Simulation summary

According to GGA-PBEsol, Gd2MnIr4As3 [P-4m2] has a frequency of the lowest Γ-point optical mode (negative values denote imaginary frequencies) of 59.46 cm⁻¹.